First-principles data

DFT-r2SCAN gives the Σ3 (110)/(114)[1-10] asymmetric tilt grain boundary in bcc W a closest W-W approach of 2.51 Å.